At the PET-OMat-S (machine-learned potential) level, the (001) surface of NaBH4 (P42/nmc) (14.5 Å film) shows a surface energy σ of 0.12 J/m². According to MACE-MPA-0 (machine-learned potential), the (110) surface of chalcopyrite LiInSe2 (I-42d) (6.3 Å film) has a surface energy σ of 0.41 J/m². According to EAM (force field), AgCo (112̄0) (R3̄m) (6.8-Å-thick slab) has a surface energy σ of 1.33 J/m². At the r²SCAN level, monoclinic CoGe (100) (11.4-Å-thick slab) shows a surface energy σ of 1.85 J/m². At the r2SCAN+SOC level, B₅CLa (110) (P4mm) (8.8-Å-thick slab) (remark: doubtful: it includes the strain energy of another functional's geometry) shows a surface energy σ of 1.98 J/m². At the MEAM (force field) level, alpha-Zr (101̄0) (16.5-Å-thick slab) shows a surface energy σ of 2.16 J/m². Experiment gives Zr (α (hcp), P63/mmc) a mean surface energy of 1.9 J/m². According to PBE+D3, ordered Sr₀.₂₅Ca₀.₇₅O (010) (C2/m) (6.9-Å-thick slab) (remark: doubtful: it includes the strain energy of another functional's geometry) has a surface energy σ of 1.61 J/m². According to PBE, FeNiPt (100) (Imm2) (4.0-Å-thick slab) has a surface energy σ of 2.07 J/m². According to PBEsol, CNNbW (112̄0) (P3m1) (8.7-Å-thick slab) has a surface energy σ of 3.55 J/m². At the PET-OMAD-S (machine-learned potential) level, the (100) surface of TiWO5 (Pmn21) (9.5 Å film) shows a surface energy σ of 0.78 J/m². According to LDA, O₄SnTi (100) (I4̄m2) (5.7-Å-thick slab) has a surface energy σ of 0.94 J/m². According to EAM (force field), the (100) surface of TiTa2W3 (P2/m) (8.4 Å film) has a surface energy σ of 2.81 J/m². According to PBE, the (11-20) surface of ZnSiN2 (R-3m) (4.2 Å film) (remark: doubtful: it includes the strain energy of another functional's geometry) has a surface energy σ of 2.24 J/m². At the EAM (force field) level, Al₃Ni (111) (Pm3̄m) (13.3-Å-thick slab) shows a surface energy σ of 1.26 J/m². According to PBEsol, AsFe₂ (100) (P4/nmm) (8.9-Å-thick slab) has a surface energy σ of 1.74 J/m². At the optB88-vdW level, the (100) surface of RuNi3 (Pmmn) (6.2 Å film) (remark: doubtful: it includes the strain energy of another functional's geometry) shows a surface energy σ of 2.32 J/m². According to MEAM (force field), Al₂Ni (112̄0) (P3̄m1) (7.0-Å-thick slab) has a surface energy σ of 1.24 J/m². According to r2SCAN+rVV10, ordered PbS₀.₂₅Se₀.₇₅ (110) (P4/mmm) (15.1-Å-thick slab) (remark: doubtful: it includes the strain energy of another functional's geometry) has a surface energy σ of 0.38 J/m². According to r²SCAN, the (001) surface of ThPd (Pnma) (14.5 Å film) has a surface energy σ of 1.44 J/m². According to PET-OMAD-S (machine-learned potential), the (010) surface of Ge3SSeTe (Cm) (8.0 Å film) has a surface energy σ of 0.29 J/m². According to SevenNet-l3i5 (machine-learned potential), C₃Si (112̄0) (R3m) (5.7-Å-thick slab) has a surface energy σ of 0.42 J/m². At the PBE level, IrNa₄O₄ (001) (I4/m) (9.4-Å-thick slab) (remark: doubtful: it includes the strain energy of another functional's geometry) shows a surface energy σ of 0.44 J/m². At the EAM (force field) level, Re (0001) (P6₃/mmc) (4.5-Å-thick slab) shows a surface energy σ of 2.22 J/m². According to PET-OMAD-S (machine-learned potential), the (010) surface of GeSi2N4 (P21/m) (7.4 Å film) has a surface energy σ of 2.55 J/m². According to PBEsol, ordered GeS₀.₅Te₀.₅ (112̄0) (R3m) (6.0-Å-thick slab) has a surface energy σ of 0.40 J/m². At the PBEsol level, monoclinic ClKO₃ (010) (5.6-Å-thick slab) shows a surface energy σ of 0.17 J/m². At the PBEsol level, AlMn₂Zn (110) (P4/mmm) (7.7-Å-thick slab) (remark: doubtful: it includes the strain energy of another functional's geometry) shows a surface energy σ of 2.03 J/m². According to PBEsol, the (010) surface of RhCo (Amm2) (7.4 Å film) has a surface energy σ of 2.72 J/m². According to PET-OMat-S (machine-learned potential), marcasite FeTe₂ (001) (11.5-Å-thick slab) has a surface energy σ of 0.77 J/m². According to LDA, the (11-20) surface of AlBN2 (P3m1) (7.1 Å film) (remark: doubtful: it includes the strain energy of another functional's geometry) has a surface energy σ of 1.34 J/m². At the PET-MAD-S 1.6 (machine-learned potential) level, delafossite CoO₂Pt (112̄0) (4.2-Å-thick slab) shows a surface energy σ of 2.19 J/m². At the PBEsol level, IrMn₃ (101̄0) (P6₃/mmc) (13.4-Å-thick slab) (remark: doubtful: it includes the strain energy of another functional's geometry) shows a surface energy σ of 3.12 J/m².